Within PBEsol, AgAu3In4Sn4 (space group P-43m) is found to have an atomic volume of 24.1 Å3/atom. The neutral antimony vacancy (VSb) (site 2 of 3) in La4Ni3Sb8 (space group #42) (30 atoms per supercell) was studied in r2SCAN, where its electronic DOS in a window of about ±0.4 eV centered on the Fermi energy equals 0.521 states/eV per atom.